First-principles data

[GGA-PBEsol] GaAl2P3 (010) (Imm2, orthorhombic), 17.4 Å film: CBM depth below vacuum = 4.49 eV
[GGA-PBEsol] In2Al5As7 (I-4m2, tetragonal), point defect V_As^× (site 2 of 4), 28-atom cell (remark: doubtful): total spin magnetic moment of the cell = 0.466 μB, largest on-site spin moment = 0.032 μB
[GGA-PBEsol] scotlandite (lead(II) sulfite), (010) facet, 8.0 Å film: surface energy γ = 0.43 J m⁻²
[GGA-PBEsol] ordered W0.5Mo0.5O3 (P4/n, tetragonal), point defect N_O (next to 1 Mo), 4.17% N: total spin magnetic moment of the cell = 1 μB, largest on-site spin moment = 0.308 μB